Simulation summary

Compound  Space group  System  Theory  Remark  Result
CClSb  I4mm, tetragonal  -  r²SCAN+D3(BJ)  doubtful  m_h* (harmonic average over directions) 1.235 mₑ
Mg₆NAsBi₂  Fm-3m, cubic  -  r2SCAN  -  CBM effective mass 0.05 mₑ
YSc₂S₃  P-3m1, trigonal  under uniaxial strain of -3% in the [11-20] direction  HSE06  -  calculated bandgap energy 0.00 eV
Sr₂AsBr  R-3m, rhombohedral  -  LDA  -  min. optical phonon freq. at Γ (imag. as negative) 81.47 cm-1